Calculated properties

| Formula | Case | Theory | Remark | Result |
|---|---|---|---|---|
| GaMe3 adsorbed on bare Ti(0001) | coverage 0.84 per nm², intact | vdW-DF2 | at best metastable, as a reacted form is lower in r2SCAN+rVV10 | shortest C_ads–Ti_surf bond distance 2.17 Å |
| CH2 adsorbed on bare TiN(100) | coverage 0.86 per nm², intact | RPBE | - | shortest C_ads–Ti_surf bond distance 2.18 Å |
| benzene adsorbed on bare anatase TiO2(101) | molecular adsorbate, areal density 0.86 nm⁻² | r2SCAN+rVV10 | - | shortest C_ads–Ti_surf bond distance 3.03 Å |
| Cp adsorbed on Si/Ti-terminated C54-TiSi2(131) (axes a < b < c) | - | rev-vdW-DF2 | - | smallest bond length between C of the adsorbate and Ti of the surface 2.38 Å; C–C bond distance in the adsorbate 1.42 Å |